Computed values

Calculations on the (100) surface of tin(IV) oxide (SnO₂) (Pnma, No. 62) (9.2 Å thick layer) with r2SCAN+D3(BJ) yield an E_vac − E_VBM of 7.22 eV. Experiment gives SnO2 (P42/mnm) an ionisation energy of 7.9 eV.

Calculations on a sheet of CdCl2-type CdBr2 (R-3m) (2 layers) with PBEsol+D3 yield an E_vac − E_VBM of 7.31 eV.